1. B1 sodium bromide: PBEsol directional harmonic mean hole mass ⟨1/mh*⟩⁻¹ 0.958 m₀